Compound  Space group  Method  RPA energy of the ferromagnetic state relative to the most stable antiparallel order [meV per magnetic atom]
Mn4GeSe2  I4/mmm  derived from the RPA on the spins' coupling (on r²SCAN+U's orbitals)  398
(H3O)FeO(AsF6)2  Pnma  derived from the RPA on the spins' coupling (on r²SCAN+U's orbitals)  229
CaCrSi2O6  C2/c  derived from the RPA on the spins' coupling (on r²SCAN+U's orbitals)  21
Ni2Fe6O9(TeO3)2  R32  derived from the RPA on the spins' coupling (on r²SCAN+U's orbitals)  188
CsNiO2  I-42d  derived from the RPA on the spins' coupling (on r²SCAN+U's orbitals)  290
SrCa3Cr4O8  P4/mmm  derived from the RPA on the spins' coupling (on r²SCAN+U's orbitals)  335
NiFe2O4 (nickel ferrite)  I2_12_12_1  derived from the RPA on the spins' coupling (on r²SCAN+U's orbitals)  190
Li6Mn2ON2S  P4mm  derived from the RPA on the spins' coupling (on r²SCAN+U's orbitals)  914
LiAlMo4O8  F-43m  derived from the RPA on the spins' coupling (on r²SCAN+U's orbitals)  467
Ba2Ni2O5  R32  derived from the RPA on the spins' coupling (on r²SCAN+U's orbitals)  93
Fe(OH)Br  C2/m  derived from the RPA on the spins' coupling (on r²SCAN+U's orbitals)  4
MnTcO3  R3c  derived from the RPA on the spins' coupling (on r²SCAN+U's orbitals)  148
Tc(NH3)2O(OH)2  C2  derived from the RPA on the spins' coupling (on r²SCAN+U's orbitals)  482
Fe2O(SO4)2·8H2O  P-1  derived from the RPA on the spins' coupling (on r²SCAN+U's orbitals)  196